Computed values

[r2SCAN+rVV10] one Ir atom on a free-standing 1H-MoS2 sheet with an isolated Mo vacancy, at its most stable site: distance from the sheet's mid-plane = 0.00 Å, Bader charge of Ir = 0.42 e, Hirshfeld moment of Ir = 0.18 μB, net spin moment = 1 μB, shortest Ir-S distance = 2.34 Å, shortest Ir-Mo distance = 2.94 Å
[a mean-field microkinetic model on rev-vdW-DF2 (worse than guessing on published processes)] thermal ALD of TiAl on Al-terminated γ-TiAl(110) from TiF4, then AlI3, then H2, doses: 10 Pa for 2 s then 100 Pa for 10 s then 100 Pa for 10 s, with 5 s purges (remark: this model missed its lab check; saturation is unsure, as dense layers rebuild the surface; etching; that may be false, as this functional puts deposition too far uphill; the outcome rests on a by-product's vapour pressure, which is very unsure): net Al growth per cycle (300 °C) = -0.81 atoms/nm², net Ti growth per cycle (300 °C) = -0.81 atoms/nm²
[transition-state theory on rev-vdW-DF2//r2SCAN+rVV10] hydroxylated α-cristobalite SiO2(101) with 4.9 single silanols per nm², reaction O-H* + Ru(EtCp)(dmpd) → O-Ru(EtCp)* + Hdmpd (first ligand exchange; dmpd = 2,4-dimethylpentadienyl), 1.63 nm² supercell (remark: r2SCAN+rVV10 missed its lab check on barriers; the products lie above the transition state): log10 of the rate constant of crossing the barrier in s⁻¹ (from the adsorbed state, 100 °C) = -1.4, log10 of the rate constant of crossing the barrier in s⁻¹ (from the adsorbed state, 200 °C) = 1.7, log10 of the rate constant of crossing the barrier in s⁻¹ (from the adsorbed state, 300 °C) = 3.7, log10 of the rate constant of crossing the barrier in s⁻¹ (from the adsorbed state, 400 °C) = 5.1
[DFT-HSE06] wurtzite zinc monoxide, gallium–vacancy complex (Ga_Zn–Vac_Zn), charge 0, spin 1/2, about C1 symmetry, nucleus: Zn with 4 O at 1.92 to 2.01 Å, 2.01 Å from the atom with the most spin: quadrupole coupling eQVzz/h of ⁶⁷Zn = 17.0 MHz, field-gradient asymmetry η = 0.28, net spin on the atom (in its Voronoi cell) = 0.008 electrons, net s spin on the atom (in its PAW sphere) = -0.004 electrons, net p spin on the atom (in its PAW sphere) = -0.007 electrons, net d spin on the atom (in its PAW sphere) = 0.019 electrons
[HSE06 on r2SCAN+rVV10 geometries] P21/c monoclinic phase of Hf0.5Zr0.5O2 with Ba dopants at 6.25% of cation sites and charge-neutralizing O vacancies at 3.12% of sites, fully relaxed, single Hf15Zr15Ba2O62 SQS (remark: not checked against measurements): calculated band gap (counting any defect levels) = 5.43 eV
[optB86b-vdW on r2SCAN geometries] TaSi2 in P6222, Li migration by the vacancy mechanism, on Si's site, paired with a vacancy of Si, rich limits set by the pure elements or spontaneous vacancies, ignoring other compounds (remark: the same calculation in r2SCAN missed its lab check; a lower, disordered structure isn't counted; diffusion in real samples may be far faster): activation energy of diffusion with equilibrium vacancies (Ta-rich) = 2.00 eV, activation energy of diffusion with equilibrium vacancies (Si-rich) = 2.68 eV
[harmonic transition-state theory on optB88-vdW//rev-vdW-DF2] formation of Al(N(CH3)2)2F* and TiF3* from Al(N(CH3)2)2* and TiF4* on the Al termination of Al3Ti(110) (remark: the same calculation in rev-vdW-DF2 missed its lab check on barriers): log10 of the forward rate constant in s⁻¹ (200 °C, per site at unit coverages) = 7.3, log10 of the forward rate constant in s⁻¹ (300 °C, per site at unit coverages) = 8.3, log10 of the forward rate constant in s⁻¹ (400 °C, per site at unit coverages) = 9.0, log10 of the backward rate constant in s⁻¹ (300 °C, per site at unit coverages) = 11.5
[RPBE//r2SCAN+rVV10] β-Ga2O3(010), hydroxylated, terminal OH 5.8 nm⁻², bridging OH 5.8 nm⁻², reaction O-H* + Sn(tBu)(NMe2)3 → O-Sn(tBu)(NMe2)2* + HNMe2 (first ligand exchange), 1.37 nm² supercell (remark: r2SCAN+rVV10 missed its lab check on barriers; other bonds change too): activation barrier (from the adsorbed state) = 0.15 eV, transition-state energy (relative to the separated reactants) = 0.54 eV, reverse barrier (from the adsorbed products) = -0.36 eV
[DFT-r2SCAN] amorphous InGaZnO4 of low density (5.53 g/cm³), Ga atom (bonded to 4 O; 3.08 Å from the defect) at interstitial H (charge -1; as H on metal; nearest metals Zn at 1.7 Å, Ga at 1.8 Å, Zn at 2.2 Å, Ga at 2.9 Å and Ga at 3.1 Å) (remark: not checked against measurements; a learned potential made the glass; usually not the lowest form at this charge; without the cell's charged background, about 0.2 eV higher per unit of positive charge; with the core hole its sign may differ): initial-state Ga 1s binding-energy shift (relative to its element's mean in the defect-free film) = -0.06 eV, initial-state Ga 1s binding-energy shift (relative to the same atom without the defect) = -0.08 eV
[transition-state theory on rev-vdW-DF2//r2SCAN+rVV10] clean TiN(100) surface, reaction PhSH → SPh* + H* (by S-H scission, with the H going to the surface's N; PhSH = benzenethiol), 1.16 nm² supercell, gas pressure 10 Pa (remark: this method missed its lab check on sticking probabilities): log10 of the rate constant of the reaction from the adsorbed state in s⁻¹ (250 °C) = 11.4
[ωB97M-V//r2SCAN+rVV10] clean GaAs(001) with the β2(2×4) reconstruction, reaction InCH3(g) → InCH3* (adsorption of a growth species), 2.55 nm² supercell (remark: not checked against measurements): adsorption energy (negative if bound) = -1.84 eV
[DFT-r2SCAN] Nb at the Σ13 (510)[001] symmetric tilt grain boundary in bcc Mo, substituting for Mo 2.2 Å from the boundary plane, one solute atom per 0.76 nm² (remark: this method missed its lab check): segregation energy from a substitutional site in bulk Mo (negative if bound) = 0.00 eV
[harmonic transition-state theory on r2SCAN+rVV10//rev-vdW-DF2] the reaction SiH3I* → SiH3* + I* on Ni/Si-terminated NiSi(111) (remark: the same calculation in rev-vdW-DF2 missed its lab check on barriers; the saddle is mainly another motion than the bond's breaking): log10 of the forward rate constant in s⁻¹ (200 °C) = 9.5, log10 of the forward rate constant in s⁻¹ (300 °C) = 9.9, log10 of the forward rate constant in s⁻¹ (400 °C) = 10.1, log10 of the backward rate constant in s⁻¹ (300 °C, per site at unit coverages) = -3.3, log10 of the reaction probability per collision from the gas (300 °C) = -0.9
[ωB97M-V//ωB97X-D3(BJ)] the gas-phase addition MoO2Cl2 + SiH4 → Mo(SiH3O)(OH)Cl2 (remark: not checked against measurements): reaction enthalpy at 298 K = -93.7 kJ/mol, Gibbs energy of reaction at 100 °C and 1 bar = -53.4 kJ/mol, Gibbs energy of reaction at 200 °C and 1 bar = -41.8 kJ/mol, Gibbs energy of reaction at 300 °C and 1 bar = -30.2 kJ/mol, Gibbs energy of reaction at 400 °C and 1 bar = -18.8 kJ/mol
[dielectric-dependent r2SCAN hybrid on r2SCAN geometries] germanium (Ge) in #227, perfect 0° (screw) dislocation, Burgers vector 1/2⟨110⟩, line along ⟨110⟩, core structure: shuffle set, in the middle of a six-membered ring, dipole array with cores 19 Å apart (remark: not checked against measurements; the cell has little or no gap, so it may not be converged; an electronic state is unsure): line energy (core and elastic parts) = 0.973 eV/Å
[rev-vdW-DF2//r2SCAN+rVV10] otherwise clean silicon (001)-(2×1) surface, reaction GaCH3* → Ga* + CH3* (decomposition of an adsorbed fragment; the group's CH3 moves to a surface Si atom that is two bonds from its site) bridging the two atoms of one dimer (Si and Si), 2.36 nm² supercell (remark: r2SCAN+rVV10 missed its lab check on barriers; the surface rearranged as it relaxed): activation barrier (from the start of the path) = 0.84 eV, reverse barrier = 1.93 eV